LAK on r2SCAN geometries predicts that InAs (F-43m) at a substitutional Hf doping level of 5.6×10²⁰ cm⁻³ (In-site dopant fraction x = 3.12%) (periodic array of neutral dopants, at the undoped r2SCAN+rVV10 lattice, no spin-orbit coupling) (remark: not checked against measurements; dopant states pin the Fermi level, so the carrier count is an estimate) has a Hf-projected weight of the conduction-band edge of 0.6 % and an exchange splitting of the conduction band minimum (minority minus majority spin) of 0.008 eV.